Ca6ZrO8 in Fm-3m; Boltzmann equation in r2SCAN; coherence fraction κ_C/(κ_P + κ_C) at 600 K from r2SCAN BTE calculations 15.40 %; κ_L,max/κ_L,min at 600 K (r2SCAN, BTE) 1.00; minimum over directions of the lattice thermal conductivity κ_l at 600 K from r2SCAN Boltzmann transport 3.75 W/m·K; average frequency-normalised phonon linewidth at 600 K (Boltzmann transport, r2SCAN) 4.69 %; lattice thermal conductivity (κ_xx + κ_yy + κ_zz)/3 at 600 K in r2SCAN 3.75 W/m·K
BaB4O7 in Pnma; Boltzmann equation in r2SCAN; coherence fraction κ_C/(κ_P + κ_C) at 600 K from r2SCAN BTE calculations 20.40 %; average frequency-normalised phonon linewidth at 600 K (Boltzmann transport, r2SCAN) 2.11 %; lattice thermal conductivity (κ_xx + κ_yy + κ_zz)/3 at 600 K in r2SCAN 5.88 W/m·K
Y2O2(O2) in C2/m; Boltzmann equation in r2SCAN; coherence fraction κ_C/(κ_P + κ_C) at 600 K from r2SCAN BTE calculations 4.30 %; κ_L,max/κ_L,min at 600 K (r2SCAN, BTE) 1.20; minimum over directions of the lattice thermal conductivity κ_l at 600 K from r2SCAN Boltzmann transport 7.13 W/m·K; average frequency-normalised phonon linewidth at 600 K (Boltzmann transport, r2SCAN) 3.12 %; lattice thermal conductivity (κ_xx + κ_yy + κ_zz)/3 at 600 K in r2SCAN 8.03 W/m·K